DFT results

r2SCAN+rVV10 run on Ru(0001) surface, no adsorbates or surface termination groups, reaction MoCl3* → MoCl2* + Cl* (further dissociation; following MoCl5 → MoCl4* + Cl* and then MoCl4* → MoCl3* + Cl*; the grafted Mo is bonded to four Ru of the surface), 1.01 nm² cell (remark: other bonds change too) finished: q_B(reacting Ru, TS) = 0.08 e, q_B(reacting Mo, TS) = 1.07 e, q_B(reacting Cl, TS) = -0.53 e